DFT results

MoWO6 in P4/n was studied in PET-MAD-S 1.6 (machine-learned potential), where its lowest zone-center optical phonon frequency (negative if imaginary) equals -142.0 cm-1.